Ru₄FeSr₁₀O₂₀ (#87) was studied in r²SCAN+U, where its Sr RMS displacement per axis at 298 K equals 0.081 Å, its Fe RMS displacement per axis at 298 K equals 0.063 Å, its Ru RMS displacement per axis at 298 K equals 0.053 Å and its O RMS displacement per axis at 298 K equals 0.095 Å. Zn₅V₄ (#139) was studied in r2SCAN, where its V RMS displacement per axis at 298 K equals 0.073 Å and its Zn RMS displacement per axis at 298 K equals 0.089 Å.